- Zr2TiMoSi8 (space group P2): PET-OMat-S (machine-learned potential) lowest Γ-point phonon frequency excluding acoustic modes (imaginary reported as negative) 158.1 cm^-1
- Cd2SSe (space group No. 187): PBEsol+D3(BJ) lowest Γ-point phonon frequency excluding acoustic modes (imaginary reported as negative) 75.54 cm^-1